First-principles data

r²SCAN gives an In atom (bonded to 5 O; 2.93 Å from the defect) at interstitial H (charge -1; as a hydroxyl; nearest metals Zn at 2.6 Å, In at 2.9 Å, In at 2.9 Å, Ga at 3.0 Å and In at 3.1 Å) in amorphous multicomponent oxide with In, Ga and Zn cations in a mole ratio of 3:1:1 (remark: such values missed their lab check, which had only other elements; a learned potential made the glass; it may ionize in a larger cell; metals trap two of the electrons, and in HSE06 such forms are almost never as stable as charge +1) a quadrupole coupling C_Q of ¹¹⁵In of -145 MHz and a field-gradient asymmetry η of 0.67.

LAK on r²SCAN geometries gives an In atom (bonded to 5 O; 2.29 Å from the defect) at an O vacancy (charge +2; the missing O was bonded to 3 In; nearest metals In at 2.3 Å, In at 2.6 Å, Ga at 2.9 Å, In at 3.3 Å and Ga at 3.4 Å) in amorphous ternary oxide containing indium and gallium in a mole ratio of 2 to 1 (remark: such values missed their lab check, which had only other elements; a learned potential made the glass) a quadrupole coupling C_Q of ¹¹⁵In of 238 MHz.

LAK on r²SCAN geometries predicts that an In atom (bonded to 5 O; 2.84 Å from the defect) at an O vacancy (charge 0; the missing O was bonded to 2 In, 1 Ga and 1 Zn; nearest metals In at 1.9 Å, Ga at 2.2 Å, Zn at 2.4 Å, In at 2.8 Å and Ga at 3.5 Å) in amorphous multicomponent oxide with In, Ga and Zn cations in a mole ratio of 2:3:1 (remark: such values missed their lab check, which had only other elements; a learned potential made the glass) has a quadrupole coupling C_Q of ¹¹⁵In of 184 MHz.

LAK on r²SCAN geometries predicts that an In atom (bonded to 5 O at 2.07 to 2.30 Å) in amorphous ternary oxide containing indium and zinc in a mole ratio of 5 to 1 (quenched sample no. 7, free of defects) (remark: such values missed their lab check, which had only other elements; a learned potential made the glass) has a quadrupole coupling C_Q of ¹¹⁵In of -268 MHz.